First-principles data

At the HSE06 on r²SCAN geometries level, an H on metal at an O vacancy holding one H (charge +1) in amorphous InGaZnO4 (cooled at 270 K/ps) (remark: such values missed their lab check, which had only other elements; a learned potential made the glass; some sites include a lasting rearrangement of the glass) shows a size of the quadrupole coupling C_Q of ²H (mean over the 5 sites where it's bonded to 1 In and 1 Ga) of 0.064 MHz and a size of the quadrupole coupling C_Q of ²H (mean over the 3 sites where it's bonded to 1 In and 1 Zn) of 0.065 MHz.